Compound; Space group; Functional; Result
Ti₆ZnAl₃; P2₁/m; r²SCAN; "electric field gradient Vzz at Zn 1.74 ×10²¹ V/m²; η of the EFG at Zn 0.69; absolute value of eQV_zz/h at the zinc nucleus 5.12 MHz; highest-frequency Zn NQR line 1.43 MHz"
C14H10BrN3O3S; P-1; r²SCAN+rVV10; "electric field gradient Vzz at S 20.0 ×10²¹ V/m²; η of the EFG at S 0.84; absolute value of eQV_zz/h at the sulfur nucleus 33.6 MHz; highest-frequency S NQR line 18.7 MHz; electric field gradient Vzz at Br 73.3 ×10²¹ V/m²; η of the EFG at Br 0.08"
CsRbMoSe₄; P2₁/m; r²SCAN+rVV10; "electric field gradient Vzz at Cs -2.35 ×10²¹ V/m²; η of the EFG at Cs 0.82; absolute value of eQV_zz/h at the cesium nucleus 0.195 MHz; highest-frequency Cs NQR line 0.039 MHz; electric field gradient Vzz at Rb 2.50 ×10²¹ V/m²; η of the EFG at Rb 0.74"
PbHf₃O₈; P2; r²SCAN; "electric field gradient Vzz at Pb 8.75 ×10²¹ V/m²; η of the EFG at Pb 0.55"
Gd3Ru; Pnma; r²SCAN; "electric field gradient Vzz at Ru 5.90 ×10²¹ V/m²; η of the EFG at Ru 0.73; absolute value of eQV_zz/h at the ruthenium nucleus 65.6 MHz; highest-frequency Ru NQR line 18.1 MHz"
K2IrF6; P-3m1; r²SCAN; "electric field gradient Vzz at K -0.22 ×10²¹ V/m²; η of the EFG at K 0.00; absolute value of eQV_zz/h at the potassium nucleus 0.327 MHz; highest-frequency K NQR line 0.164 MHz; electric field gradient Vzz at F 16.6 ×10²¹ V/m²; η of the EFG at F 0.19"
Zr₂NiPdCu₂Al₂; P4̄m2; r²SCAN; "electric field gradient Vzz at Zr -0.68 ×10²¹ V/m²; η of the EFG at Zr 0.12; absolute value of eQV_zz/h at the zirconium nucleus 2.90 MHz; highest-frequency Zr NQR line 0.867 MHz; electric field gradient Vzz at Al 0.11 ×10²¹ V/m²; η of the EFG at Al 0.02"
NpSnBr₆; P3̄1c; r²SCAN+U; "electric field gradient Vzz at Sn -0.099 ×10²¹ V/m²; η of the EFG at Sn 0.00; electric field gradient Vzz at Br 18.4 ×10²¹ V/m²; η of the EFG at Br 0.47; absolute value of eQV_zz/h at the bromine nucleus 137 MHz; highest-frequency Br NQR line 71.1 MHz"